Calculated properties

CaYRhPd (space group P4mm) by DFT (r2SCAN) → permittivity at 633 nm (ε1) -8.8, permittivity at 633 nm (ε2) 10
PtInSb (space group F$\bar{4}$3m) by DFT (r2SCAN) → permittivity at 633 nm (ε1) 7.9, permittivity at 633 nm (ε2) 15
Mg$_{2}$Sn$_{2}$Bi (space group P2$_{1}$/m) by r²SCAN+rVV10 → permittivity at 633 nm (ε1) -22, permittivity at 633 nm (ε2) 8.7
La$_{6}$Sn$_{3}$O$_{2}$ (space group I4/mmm) by DFT (r2SCAN) → permittivity at 633 nm (ε1) 3.5, permittivity at 633 nm (ε2) 12
BaRuZn3 (space group Imma) by DFT (r2SCAN) → permittivity at 633 nm (ε1) -3.6, permittivity at 633 nm (ε2) 12
Sr$_{2}$Pd$_{4}$AgBi$_{3}$ (space group P$\bar{4}$m2) by r²SCAN+rVV10 → permittivity at 633 nm (ε1) -3.4, permittivity at 633 nm (ε2) 13
LaMg$_{7}$Al$_{5}$ (space group Imm2) by DFT (r2SCAN) → permittivity at 633 nm (ε1) -24, permittivity at 633 nm (ε2) 24
ZrCu (space group Pm$\bar{3}$m) by DFT (r2SCAN) → permittivity at 633 nm (ε1) -2.6, permittivity at 633 nm (ε2) 13